DFT results

We ran RPBE-D3//r2SCAN+rVV10 on atomic S adsorbed on Si(100)-(2×1), with one Cl on each dimer atom (coverage 0.85 per nm²) (remark: not checked against measurements; a bond of the surface opens) and found that its adsorption energy (negative if bound) is -3.78 eV.